## β-Si3N4 (0001) facet functionalized with NH2 at 6.0/nm² and NH at 6.0/nm², surface N atom (bonded to 2 Si, and to Hf of the adsorbate; 1.4 Å below the adsorbate-free surface's top heavy atom) beside the adsorbed product of the step Hf-N-H* + SiH2I2 → Hf-N-SiH2I* + HI (earlier: HfCl4 binds at N-H and loses Cl as HCl, then NH3 replaces the grafted group's Cl with NH2, releasing HCl (three times)), θ = 0.67 nm⁻²
r2SCAN ΔSCF on r2SCAN+rVV10 geometries results
remark: its lab check passed, but had no case like this; the product may have lower forms
N 1s core-electron binding energy (CEBE) from the adsorbate-free substrate's vacuum level on a scale anchored to one measured line: 399.60 eV
N 1s CLS relative to the substrate component: -0.82 eV
initial-state contribution to the N 1s core-level shift relative to the substrate peak: -0.69 eV
final-state term of ΔEB(N 1s) relative to the substrate peak: -0.13 eV